* B2 NiMn [Pm-3m]: PET-OMat-S (machine-learned potential) (remark: without LO-TO splitting) ω_max(Γ) 243 cm^-1
* trigonal HfSSe [P-3m1], at 2 GPa: rev-vdW-DF2 (remark: without LO-TO splitting) ω_max(Γ) 323 cm^-1
* rhombohedral KLiTa2O6 [R3m]: SevenNet-0 (machine-learned potential) (remark: without LO-TO splitting) ω_max(Γ) 909 cm^-1
* cubic BaMgFeH6 [F-43m]: SevenNet-0 (machine-learned potential) (remark: without LO-TO splitting) ω_max(Γ) 1719 cm^-1